Computed values

Crystal; Space group; Case; Theory; Bader charge of Mn (in the lowest state) [e]; Magnetic moment of Mn (in the lowest state) [μB]; Relaxation volume (in the lowest state) [Å³]; Shortest Mn-C distance (in the lowest state) [Å]
HfC; Fm-3m, No. 225; vacancy-assisted Mn migration, on the Hf sublattice, in a pair with one Hf vacancy; DFT-r2SCAN; 1.23; 2.70; -4.0; 2.06